DFT results

Within r2SCAN, the Ni-Pd-Pt compound Ni3Pd2Pt3 [Pmmm] is found to have a field gradient Vzz (Pd) of -0.80 ×10²¹ V/m², a field gradient's asymmetry (Pd) of 0.03, a quadrupole coupling size (Pd) of 12.8 MHz and a highest NQR line (Pd) of 3.85 MHz.

K2Na2HgP2 [R-3m] was studied in r2SCAN+rVV10, where its field gradient Vzz (Hg) equals -76.8 ×10²¹ V/m², its field gradient's asymmetry (Hg) equals 0.00, its quadrupole coupling size (Hg) equals 719 MHz and its highest NQR line (Hg) equals 359 MHz.